Si-for-Al substitution at the metastable Σ5 (310)[001] STGB of θ-CuAl$_2$, solute replacing Al at 1.3 Å from the GB plane, coverage of 1 atom per 0.91 nm² by r2SCAN (remark: not checked against measurements) → E$_{seg}$ vs. substitutional solute in bulk CuAl$_2$ (E$_{seg}$ < 0: segregation favored) -0.44 eV